Simulation summary

At the PBEsol at r2SCAN's lattice level, the H–As complex (H_i–As_Si) in low quartz (SiO2) (charge 0, C1 symmetry, local vibrational mode: the 2nd highest of 4, in a phonon gap) (remark: its lab check passed, but had no case like this) shows a harm. freq. of 1015 cm⁻¹.

At the r2SCAN+rVV10 level, the band of the wag of SiH2 bonded to two Si (2 modes per cell) at the reacting site before the step H* + H* → H2(g) (with one atom from each of two neighbouring top atoms that aren't dimerised (SiH-H and SiH-H); each site atom also has an outer H) on hydrogen-terminated Si(001) 2×1 surface (cell area 2.4 nm²) shows an intensity-weighted ⟨ν̃_harm⟩ of 662 cm⁻¹ and a harmonic freq. (deuterated, H → D) of 502 cm⁻¹.